DFT (PBEsol) run on Cl-terminated Si(100)-(2×1) (one Cl per dimer atom), band of the Si-Cl stretch of Cl bonded to Si (mixed with the motion of the slab's own bonds; the higher in wavenumber of 2 such; one mode per cell), simulation cell of 1.2 nm² finished: mean length of the stretching bonds = 2.062 Å
r2SCAN+rVV10 run on α-cristobalite SiO₂(101) surface with 4.9 single silanol groups per nm², band of the symmetric N-C stretch of CH3 bonded to N (mixed with the rock of CH3 bonded to N; one mode per cell) at the reacting site after the step O-H* + Mo(NtBu)2(NMe2)2 → O-Mo(NtBu)2(NMe2)* + HNMe2, simulation cell of 1.6 nm² (remark: the product may have lower forms) finished: mean length of the stretching bonds = 1.454 Å, Cartesian force constant between the bond's two atoms (along the bond) = 19.6 eV/Å², share of the named motion in the band = 46 %
rev-vdW-DF2 run on bare m-HfO₂(-111), band of the symmetric C-H stretch of CH3 bonded to N (one mode per cell) at the reacting site after the step SiMe3(NMe2) → SiMe3* + NMe2*, simulation cell of 1.3 nm² (remark: the product may have lower forms) finished: mean length of the stretching bonds = 1.109 Å
DFT (PBEsol) run on β-Si₃N₄(0001) surface terminated with 6.0 NH₂ and 6.0 NH per nm², band of the antisymmetric N-H stretch of hydrogen-bonded NH2 bonded to Hf and Si (one mode per cell) at the reacting site after the step N-H* + Hf(OMe)4 → N-Hf(OMe)3* + MeOH, simulation cell of 1.5 nm² (remark: the product may have lower forms) finished: mean length of the stretching bonds = 1.030 Å